Computed values

When the samarium uranium sulfide Sm₂US₅ [#62] is calculated with r2SCAN (remark: 4f levels left out), the formation energy with spin-orbit coupling is -2.202 eV/atom.

When the rubidium promethium uranium sulfide Rb₂Pm₂US₆ [#12] is calculated with r2SCAN+rVV10 (remark: 4f levels left out), the formation energy with spin-orbit coupling is -2.036 eV/atom.

When Cs3Pr3NpS8 [R-3m] is calculated with r2SCAN+rVV10 (remark: 4f levels left out), the formation energy with spin-orbit coupling is -2.062 eV/atom.

When Rb2Pm2NpS6 [C2/m] is calculated with r2SCAN+rVV10 (remark: 4f levels left out), the formation energy with spin-orbit coupling is -2.052 eV/atom.

When BaTmNpO6 [P-31c] is calculated with r2SCAN (remark: 4f levels left out), the formation energy with spin-orbit coupling is -3.266 eV/atom.

When BaPrNpO6 [P-31c] is calculated with r2SCAN (remark: 4f levels left out), the formation energy with spin-orbit coupling is -3.139 eV/atom.

When UNd₃O₆Cl₃ [#176] is calculated with r2SCAN (remark: 4f levels left out), the formation energy with spin-orbit coupling is -3.381 eV/atom.